Simulation summary

Formula; Symmetry; System; Theory; Remark; Result
SrAg₂SnSe₂S₂; C2; electrons in the conduction band; r²SCAN with spin–orbit coupling; The undoped crystal's own electrons and holes change the coefficient by 10 μV/K or more up to 10¹⁸ per cm³ at 600 K and up to 10¹⁹ at 900 K, and the second set's often at heavier doping and lower temperature too. Those values hang on the gap, and on giving electrons and holes the same relaxation time. r2SCAN usually makes a gap too narrow. HSE06 gives these bands a gap of 0.83 eV; "Seebeck coefficient at 600 K (doping 1e+18 per cm³) -307 μV/K; Seebeck coefficient at 600 K (doping 1e+19 per cm³) -237 μV/K; Seebeck coefficient at 600 K (doping 1e+20 per cm³) -88 μV/K; Seebeck coefficient at 600 K (doping 1e+21 per cm³) -66 μV/K"
Ca₂SnGeN₄; Pmn2₁; -; r²SCAN; -; "powder d 1.45 pm/V; largest d with pump and harmonic polarised alike 2.46 pm/V; Miller ratio 0.016 pm/V"